Computed values

We ran SOGGA on ordered NaHf₁.₅Zr₀.₅N₃ (Cm) and found that its mean electronic relative permittivity is 7.758 and its long-wavelength refractive index (mean over directions) is 2.785.
We ran GGA-PBEsol on ordered In₀.₂₅Ga₀.₇₅As₀.₂₅Sb₀.₇₅ (P3m1) and found that its energy of formation is -0.10 eV/atom.
When Cd₂Pt₃Si (R3̄m) is calculated with GGA-PBEsol, the shear modulus (Hill average) is 62.36 GPa, the Young's modulus (Hill average) is 167.7 GPa, the elastic constant C11 is 275.2 GPa, the elastic constant C12 is 127.8 GPa, the elastic constant C13 is 123.6 GPa and the elastic constant C33 is 324.2 GPa.
When YPd (Cmcm) (uniaxial ε_[010] = +2.4%, ε⊥ = 0) is calculated with GGA-PBEsol, the lowest optical phonon at the zone centre (negative if imaginary) is 91.55 cm⁻¹.
When ordered Ge₀.₁Si₀.₉ (Imm2) is calculated with r2SCAN0, the theoretical band gap is 1.79 eV.
When IrGa (P6₃/mmc) is calculated with r²SCAN, the mean distance to the nearest neighbour is 2.515 Å, the lattice constant a is 3.543 Å, the lattice constant c is 5.856 Å and the mean distance from the Ga site to its 6 nearest neighbours is 2.515 Å.
When CdSn₃O₄ (Pmm2) is calculated with optB88-vdW (remark: doubtful: it includes the strain energy of another functional's geometry), the energy of formation is -1.36 eV/atom.
We ran GGA-PBEsol on CaRh₂GaGe (I4mm) and found that its volume is 17.7 Å³/atom.
When SbCl₂Br (P1) is calculated with AFQMC, the cohesive energy is 2.557 eV/atom.
We ran AM05 on ZrAl2 (P6/mmm) (-4.5% uniaxial strain along [1-100]) (remark: without LO-TO splitting) and found that its top optical phonon is 458 cm-1.
When SbGaO3 (Pcca) is calculated with HSE, the energy of formation is -1.55 eV/atom.
When ordered In₀.₂₅Ga₀.₅Al₀.₂₅P (P3m1) (lattice fixed to that of InGa₂AlAs₄) is calculated with HSE, the theoretical band gap is 1.47 eV.